Simulation summary

Calculations on an adsorbed Fe2 cluster on the basal plane of monolayer 1T-HfS$_2$ (unreacted adsorbed state) with r²SCAN+rVV10 (remark: this method missed its lab check; rests on an intact structure that is metastable against reacting with the surface) yield an energy of the heaped or upright form relative to the flat-lying form of 0.98 eV.